crystal, case, theory, remark, sphere-projected s population difference for the same atom (defective minus defect-free)
reduced-density amorphous InGaZnO4 (ρ = 5.24 g cm⁻³), "In atom (with a share of the trapped electrons; neighbours O at 2.13, 2.22 and 2.32 Å; nearest metal Zn at 2.65 Å; 1.7 Å from the defect) at an O vacancy (charge 0; the missing O was bonded to 1 In and 2 Zn; nearest metals In at 1.7 Å, Zn at 1.7 Å, Zn at 2.9 Å, Ga at 3.1 Å and Ga at 3.3 Å)", r²SCAN, a learned potential made the glass, 0.21